B in a void of the film (site 2, with 3 Ti, 2 Ge and 4 Si as neighbours) at a contact of amorphous Ti0.50(Si,Ge)0.50 on Si0.5Ge0.5, sample 16 / r²SCAN (VASP, unrelaxed, k points: 4) / segregation energy with respect to a bulk site -0.39 eV / ΦBn shift -0.233 eV
substitutional Sb on Si site 3 (4 Co and 2 Si neighbors) in layer 1 of the a-Co₀.₅₀Si₀.₅₀/Si interface (sample 2) / r²SCAN (VASP, relaxed, k points: 4, spin orbit: False) / segregation energy with respect to a bulk site -0.93 eV / ΦBn shift -0.130 eV / change in volume relative to the undoped structure 8.56 Å3
a-Ti₀.₃₃Si₀.₆₇/Si interface model 3 with P_Si in plane 2 (site 1, 4 Si in the first shell) / HSE06 with spin–orbit coupling / segregation energy with respect to a bulk site -0.79 eV / ΦBn shift -0.544 eV
substitutional B on Si site 2 (1 Ti and 4 Si neighbors) in layer 2 of the a-Ti₀.₅₀Si₀.₅₀/Si interface (sample 26) / r²SCAN (our DFT code, on VASP's structure) / segregation energy with respect to a bulk site -0.8 eV / ΦBn shift 0.09 eV